crystal, space group, system, method, remark, result
tetragonal Au8Sn intermetallic, I4/mmm, "(110) facet, 12.5 Å thick film", HSE06, -, density of electronic states g(E) within roughly 0.2 eV on either side of the Fermi level 0.282 states/eV per atom
tetragonal lanthanum rhodium germanide (LaRh4Ge2), P42/mnm, "(001) facet, 9.7 Å thick film", r2SCAN, -, density of electronic states g(E) within roughly 0.2 eV on either side of the Fermi level 0.910 states/eV per atom
tetragonal Ti2NbZn intermetallic, I4/mmm, "(100) facet, 5.9 Å thick film", TM, -, density of electronic states g(E) within roughly 0.2 eV on either side of the Fermi level 1.329 states/eV per atom
tetragonal hafnium aluminum carbide (HfAlC2), P4/mmm, "(110) facet, 6.8 Å thick film", r2SCAN, -, density of electronic states g(E) within roughly 0.2 eV on either side of the Fermi level 0.606 states/eV per atom
orthorhombic Sc6FeZn5 intermetallic, Immm, "(001) facet, 13.7 Å thick film", HSE06, -, density of electronic states g(E) within roughly 0.2 eV on either side of the Fermi level 0.530 states/eV per atom
rhombohedral iron aluminum germanide (Fe3AlGe), R-3m, "(10-11) facet, 4.2 Å thick film", HISS, -, density of electronic states g(E) within roughly 0.2 eV on either side of the Fermi level 0.297 states/eV per atom; spin polarisation near the Fermi level 20.91 %; largest single-site spin moment (m_max) 3.006 μB
LaYInGa intermetallic, -, "film with its surfaces parallel to the (110) planes, thickness ≈ 8 Å, Pb substituted for the outermost In", rev-vdW-DF2, -, density of electronic states g(E) within roughly 0.2 eV on either side of the Fermi level 0.891 states/eV per atom
cubic YbPb3 intermetallic, Pm-3m, "(111) facet, 11.1 Å thick film", TM, doubtful, density of electronic states g(E) within roughly 0.2 eV on either side of the Fermi level 0.404 states/eV per atom
tetragonal U2Co2Sn intermetallic, P4/mbm, "(100) facet, 10.8 Å thick film", PBEsol+SOC, -, density of electronic states g(E) within roughly 0.2 eV on either side of the Fermi level 1.963 states/eV per atom; largest single-site spin moment (m_max) 1.476 μB; magnitude of the largest atomic orbital magnetic moment 1.756 μB
rhombohedral Ta2Mo5 intermetallic, R-3m, -, HSEsol+SOC, -, density of electronic states g(E) within roughly 0.2 eV on either side of the Fermi level 0.338 states/eV per atom
tetragonal Zr4NiZn3 intermetallic, P4/mmm, "(110) facet, 11.5 Å thick film", PBEsol, -, density of electronic states g(E) within roughly 0.2 eV on either side of the Fermi level 1.060 states/eV per atom
tetragonal Zr4CoPd intermetallic, P4/mcc, "(101) facet, 8.3 Å thick film", HSE06, -, density of electronic states g(E) within roughly 0.2 eV on either side of the Fermi level 0.709 states/eV per atom